{"compound": "H-terminated Si(110) (one H per top Si atom) with 4.8 H per nm² replaced by Br", "system": "removal of one surface atom as SiBr4(g), 1.25 nm² cell", "method": "r²SCAN+rVV10", "remark": "not checked against measurements; an upper bound", "lowest-energy removal cost among the sites examined, any ligands taken off the surface [eV]": 5.92}
{"compound": "Al(100) + 9.4 H/nm² (adsorbed on the bare surface)", "system": "removal of one surface atom as Al(g), 1.27 nm² cell", "method": "RPBE//r²SCAN+rVV10", "remark": "not checked against measurements; an upper bound", "lowest-energy removal cost among the sites examined, any ligands taken off the surface [eV]": 3.71}
{"compound": "Cu(110) + 16.7 Br/nm² (adsorbed on the bare surface)", "system": "removal of one surface atom as CuBr2(g), 0.72 nm² cell", "method": "rev-vdW-DF2//r²SCAN+rVV10", "remark": "not checked against measurements; a rebuilt layer, which a real surface needn't reach; an upper bound; r2SCAN+rVV10's magnetism here may be an artefact", "lowest-energy removal cost among the sites examined, any ligands taken off the surface [eV]": 1.73}
{"compound": "Si0.5Ge0.5(100)-(2×1), with one Cl on each dimer atom, after adsorbing 1.6 O per nm²", "system": "removal of one surface atom as GeO(g), 1.23 nm² cell", "method": "r²SCAN+rVV10", "remark": "not checked against measurements; a rebuilt layer, which a real surface needn't reach; an upper bound; one random arrangement of the alloy", "lowest-energy removal cost among the sites examined, any ligands taken off the surface [eV]": 4.46}